{"formula": "Sc-doped t-ZrO₂ (P42/nmc) with 6.25% cation substitution, 1.56% charge-compensating and 3.12% uncompensated O vacancies per O site", "case": "no applied stress, one SQS realization with cell contents Zr₃₀Sc₂O₆₁", "xc": "DFT-HSE06", "remark": "not checked against measurements", "mean high-frequency relative permittivity": 5.01}
{"formula": "YAl3N4", "sg": "Cm", "case": "interstitial Co, an ordered alloy", "xc": "DFT-HSE06", "nearest-neighbor Co-N distance (charge state +3) [Å]": 1.92, "nearest-neighbor Co-N distance (charge state +2) [Å]": 1.95, "nearest-neighbor Co-N distance (charge state +1) [Å]": 1.81, "nearest-neighbor Co-N distance (charge state 0) [Å]": 1.83, "nearest-neighbor Co-N distance (charge state -1) [Å]": 1.95}
{"formula": "monoclinic (P21/c) HfO2 with La on 3.12% of the cation sites, Sc on 3.12% of the cation sites and compensating vacancies on 1.56% of the O sites", "case": "stress-free, one quasi-random Hf30LaScO63 cell", "xc": "DFT-HSE06", "remark": "not checked against measurements", "mean high-frequency relative permittivity": 4.24}
{"formula": "gas-phase dissociative electron attachment e⁻ + Ta(NMe2) → Ta⁻ + NMe2", "xc": "r2SCAN-D4//ωB97X-D3(BJ)", "remark": "not checked against measurements; an atom's spin-orbit lowering may be too small", "thermochemical onset at 0 K [eV]": 3.48}
{"formula": "Mo(Ag) Σ3 (112)/[11̄0] symmetric tilt grain boundary, bcc Mo host with Ag at the boundary", "case": "lowest-energy site, one solute atom per 0.73 nm²", "xc": "DFT-r2SCAN", "nearest Mo neighbour distance from the Ag solute [Å]": 2.71, "atoms-in-molecules (AIM) charge of the Ag solute atom [e]": -0.63, "Voronoi atomic volume of segregated Ag [Å^3]": 16.4}
{"formula": "bond-breaking step that turns adsorbed AlI₃ into adsorbed AlI₂ plus iodine adatom on Al/Sc-terminated Al₃Sc(111)", "xc": "optB88-vdW//rev-vdW-DF2", "remark": "the same calculation in rev-vdW-DF2 missed its lab check", "activation barrier relative to the adsorbed reactant [eV]": 0.20, "ETS − E(gas-phase reactant) [eV]": -2.35}
{"formula": "H out-diffusion at the Cu(111) surface", "case": "H coverage 9.9 atoms/nm² (5 per cell), most weakly bound atom moving from its most stable subsurface site (depth ≤ 2.15 Å) to its most stable surface site, the rest staying adsorbed", "xc": "BEEF-vdW on rescaled rev-vdW-DF2 geometries", "remark": "not checked against measurements; the saddle leads to a state with another adatom moved", "overall classical barrier height (ZPE excluded) [eV]": 0.18}
{"formula": "isolated Cu adatom on one W layer pseudomorphic with Ru(0001)", "xc": "RPBE", "remark": "not checked against measurements; the added element's arrangement is assumed", "lowest hopping diffusion barrier [eV]": 0.091}
{"formula": "am-SiO₂ with a surface OH concentration of 4.1 per nm²", "case": "surface O atom (bonded to Si, and to Si of the adsorbate; 0.4 Å below the adsorbate-free surface's top heavy atom) beside the adsorbed product of the step O-H* + SiPh(OMe)3 → O-Si(OMe)3* + C6H6, surface concentration Γ = 0.69 nm⁻²", "xc": "PBEsol ΔSCF on r2SCAN+rVV10 geometries", "remark": "its lab check passed, but had no case like this; one small patch, and a learned potential made the glass; the surface is metastable, as it has a lower form; the product may have lower forms", "O 1s core-electron binding energy (CEBE) from the adsorbate-free substrate's vacuum level on a scale anchored to one measured line [eV]": 538.16, "O 1s binding energy shift relative to the substrate peak [eV]": 0.00}
{"formula": "decomposition of adsorbed SiI₃N(C(CH₃)(NCH₃))(CH₃) to adsorbed N,N'-dimethylacetamidinate and adsorbed SiI₃ over Si-terminated CoSi₂(111)", "case": "Me-amd: N,N'-dimethylacetamidinate", "xc": "RPBE//rev-vdW-DF2", "remark": "only an estimate, as no saddle converged", "ETS − E(gas-phase reactant) [eV]": 1.74}
{"formula": "amorphous HfO₂ film surface with an areal OH density of 6.7/nm²", "case": "reaction O-H* + HfCp(NMe2)3 → O-Hf(C5H5)(NMe2)2* + HNMe2 (HfCp(NMe2)3 = (cyclopentadienyl)tris(dimethylamido)hafnium) at a full inhibitor layer of benzenethiol (bound by PhSH + OH* → C6H5S* + H2O; 4.2 per nm²), 1.19 nm² supercell, gas pressure 10 Pa", "xc": "transition-state theory on HSE06-D3(BJ)//r2SCAN+rVV10", "remark": "not checked against measurements; a higher saddle may lie on the way; a surface atom is drawn up, over an unknown barrier; an unconfirmed saddle; one patch of a glass that a learned potential made; with estimated vibrations", "Arrhenius parameter Ea for the rate constant from the adsorbed state at 250 °C [eV]": 3.33, "base-10 logarithm of the unimolecular rate constant from the adsorbed state in s⁻¹ at 250 °C": -24.0, "log10 of the reactive sticking coefficient at 250 °C": -35.7}
{"formula": "elemental silicon-I", "case": "B–In defect pair (B(Si)–In(Si)), charge state -1, C_3v symmetry", "xc": "DFT-r2SCAN", "mean B–Si distance over 3 neighbors of the defect B atom in a 64-site cell with one k-point [Å]": 2.044, "net spin magnetic moment [μB]": 1}
{"formula": "gas-phase dissociative electron attachment e⁻ + C6H5I → Ph + I⁻", "case": "parent molecule: iodobenzene", "xc": "PBE0-D3(BJ)//ωB97X-D3(BJ)", "remark": "not checked against measurements", "thermochemical onset at 0 K [eV]": -0.11}
{"formula": "gas-phase dissociative ionization e⁻ + Bi(OMe)3 → Bi(OMe)2 + OCH3⁺ (rearranged) + 2 e⁻", "xc": "B2GP-PLYP-D3(BJ)//ωB97X-D3(BJ)", "remark": "not checked against measurements", "thermochemical onset at 0 K [eV]": 9.97}
{"formula": "fluorinated monoclinic ZrO2(-111), with 18.0 F per nm²", "case": "etch step *ZrF5 + HF(g) → *ZrF5-F + H (on 1 O) (HF splitting its H-F bond), simulation cell of 1.33 nm²", "xc": "HSE06-D3(BJ)//r2SCAN+rVV10", "remark": "the surface is metastable, as it has a lower form", "calculated energy gap Eg of the thin slab with its surface states prior to the reaction [eV]": 5.85, "highest occupied level of the slab relative to the vacuum level before reaction [eV]": -10.5, "LUMO level of the slab before the etch step (E_vac = 0) [eV]": -4.65, "calculated thin-slab band gap including surface states at the transition state [eV]": 5.78}
{"formula": "rhombohedral aluminium trifluoride", "case": "interstitial Cu (Cuᵢ)", "xc": "G0W0 from r2SCAN + r2SCAN relaxation energies", "remark": "a lower state may be missing; less sure for a partly filled d or f shell; the host's gap may be too narrow; not converged with the cell's size; not checked against measurements", "ε(0/+) − Ev [eV]": 11.28, "acceptor ionization energy (-/0) [eV]": 11.28}
{"formula": "amorphous TiO₂ film surface with an areal OH density of 4.1/nm²", "case": "tricarbonyl(trimethylenemethane)ruthenium adsorbed on a full inhibitor layer of bis(dimethylamino)dimethylsilane (bound by SiMe2(NMe2)2 + H* → SiC4H12N* + C2H7N; 2.0 per nm²), less one molecule per cell,, A = 1.46 nm² per cell", "xc": "transition-state theory on optB88-vdW//r2SCAN+rVV10", "remark": "not checked against measurements; one patch of a glass that a learned potential made; with estimated vibrations", "Arrhenius activation energy Ea,des for desorption of the intact molecule, T = 250 °C [eV]": 0.83, "decadic logarithm of the molecular desorption rate constant in s⁻¹ at 150 °C": 7.6, "decadic logarithm of the molecular desorption rate constant in s⁻¹ at 250 °C": 9.6, "decadic logarithm of the molecular desorption rate constant in s⁻¹ at 350 °C": 10.8}
{"formula": "H⁻ production by DEA to gas-phase CH₂FI with CHFI as the neutral fragment", "xc": "r2SCAN-D4//ωB97X-D3(BJ)", "remark": "not checked against measurements", "thermochemical onset at 0 K [eV]": 3.29}
{"formula": "Si2N2O", "sg": "Cmc21", "case": "vacancy of N next to interstitial H, charge -1, spin 1/2, about C1 symmetry, nucleus: N with 3 Si at 1.71 to 1.81 Å, 1.81 Å from the atom with the most spin", "xc": "DD-PBE0 on HSE06 geometries", "remark": "this charge is never the stable one", "isotropic hyperfine parameter A_iso of ¹⁴N [MHz]": 38.5, "nitrogen-14 anisotropic hyperfine parameter (A∥ − a)/2 [MHz]": 2.27, "¹⁴N quadrupole coupling constant e²qQ/h [MHz]": -2.25, "atomic spin population (Voronoi partitioning) [electrons]": 0.060}
{"formula": "tetragonal moly disilicide", "sg": "#139", "case": "freestanding 0.78 nm (001) film, 6 atomic layers thick, terminated on each side by Si 1.29 Å above the next Mo plane before relaxation, ordered top-side O adsorption at 9.7×10¹⁴ atoms/cm², [010] transport at 300 K", "xc": "DFT-r2SCAN", "remark": "not checked against measurements; partly reconstructed from the ideal cut", "ballistic conductance divided by width (Gb/W) [G₀/nm]": 2.85, "G_ballistic/A [×10¹⁵ S/m²]": 0.282, "area-normalized ballistic conductance relative to bulk": 2.61, "(σ/τ)/(σ/τ)_bulk at equal constant τ": 1.29}
{"formula": "bare NiSi(010), in the setting Pnma, whose b is the shortest axis", "case": "surface Si atom (bonded to 4 Ni and Si, and to C of the adsorbate; 0.1 Å above the adsorbate-free surface's top heavy atom) beside reacted acetic acid (split into C2H3O (on Ni and Si) and OH (on Si)), coverage 0.89 per nm²", "xc": "r2SCAN ΔSCF on r2SCAN+rVV10 geometries", "remark": "its lab check passed, but had no case like this; the thin slab distorts; the surface is metastable, as it has a lower form; other products may be lower", "EB(Si 2p3/2) (EF = 0, calibrated to one experimental line) [eV]": 98.97, "Si 2p3/2 binding energy shift relative to the substrate peak [eV]": -0.60, "initial-state part of BE(Si 2p3/2) − BE(substrate Si 2p3/2) [eV]": -0.63, "Si 2p3/2 core-level shift from the substrate line (final-state part only) [eV]": 0.03}
{"formula": "gas-phase dissociative ionization e⁻ + Rh(Me-amd)(C2H4)2 → Rh(Me-amd)(C2H4)⁺ + C2H4 + 2 e⁻", "case": "Me-amd: N,N'-dimethylacetamidinato", "xc": "PBE0-D3(BJ)//ωB97X-D3(BJ)", "remark": "not checked against measurements", "thermochemical onset at 0 K [eV]": 7.98}
{"formula": "the reaction SiCH3* → CH3* + Si* on Si-terminated tetragonal WSi2(112)", "xc": "RPBE//rev-vdW-DF2", "activation barrier relative to the adsorbed reactant [eV]": 1.13}
{"formula": "Be-alloyed rock-salt MgO containing 3 Be in place of Mg per 16 formula units", "case": "most stable configuration found, fully relaxed, monoclinic Cm, pseudocubic a ≤ b ≤ c", "xc": "PBEsol on r2SCAN+rVV10 geometries", "remark": "this method missed its lab check", "high-frequency dielectric constant along a": 3.16, "relative permittivity at optical frequencies for E ∥ b": 3.16, "clamped-ion dielectric constant in the c direction": 3.16}